The reaction OH(surface) + 1/2 Cl2(g) → Cl(surface) + 1/2 O2(g) + 1/2 H2(g) on α-quartz SiO2(10-10) with 7.6 vicinal silanols per nm², after replacing 0.8 OH per nm² by Cl (1.31 nm² cell) was studied in r²SCAN+rVV10 (remark: not checked against measurements), where its average reaction energy from zero to this coverage equals 2.04 eV.

Cl substituted on the Ni sublattice at the Si-terminated NiSi<sub>2</sub>(111) ‖ Ta-terminated WC-type TaN(0001) coincidence interface (0.88 nm² of interface per solute atom, surface cell ratio 7:12, relative rotation 10.9°, residual TaN strain -1% / -1%) was studied in DFT-r2SCAN (remark: not checked against measurements; an idealized interface, with no sites tried inside the TaN; the host has moments that may be an artifact; the conductor would break within itself first), where its free-surface segregation energy (substitutional, bulk NiSi<sub>2</sub> reference, solute on the NiSi<sub>2</sub> fracture face, negative = binding) equals -5.54 eV.

An ordered alloy formed by replacing 1 out of every 16 Si atoms with N in Si (Fd-3m) (cell formula Si<sub>15</sub>N, SG R3m, charge 0, tensile axis [111], other σ<sub>ij</sub> = 0) was studied in DFT-r2SCAN (remark: run without spin, though a magnetic state lies lower at the highest stress; the cell distorts with no load, and only one orientation of that was followed), where its ΔV/V<sub>0</sub> at 1% tensile strain equals 0.7 %, its ΔV/V<sub>0</sub> at 2.5% tensile strain equals 1.8 %, its ΔV/V<sub>0</sub> at 5% tensile strain equals 3.6 %, its ΔV/V<sub>0</sub> at 7.5% tensile strain equals 5.5 %, its ΔV/V<sub>0</sub> at 10% tensile strain equals 7.5 % and its ΔV/V<sub>0</sub> at 12.5% tensile strain equals 9.6 %.

Within DFT-r2SCAN, an O atom (bonded to 2 In and 2 Zn at 1.90 to 2.46 Å) in a-In-Zn-O (cation ratio In:Zn = 2:1) (quenched, defect-free, sample ID 8) (remark: such values missed their lab check; a learned potential made the glass) is found to have a C_Q(¹⁷O) of 3.21 MHz and an asymmetry parameter η of the electric field gradient tensor of 0.50.